## rhombohedral ordered Sc0.2Al0.4Ga0.4N [#160]
SevenNet-l3i5 (machine-learned potential) results
enthalpy of formation: -1.05 eV/atom